Crystal & Symmetry & System & Theory & Bond length r(H–Zr) in the defect centre [Å] \\
\hline
ordered Hf0.5Zr0.5O2 & Pc & Ti-H pair (Ti_{Hf}–H_{i}), polar orthorhombic phase, alternating Hf and Zr (001) layers, charge state -3, C1 symmetry & RPBE at r2SCAN's lattice & 1.958 \\